DFT results

We ran MS0 on monoclinic lanthanum yttrium iron silicide La$_{2}$YFe$_{3}$Si$_{6}$ (C2/m, No. 12) and found that its E$_{f}$ is -0.40 eV per atom.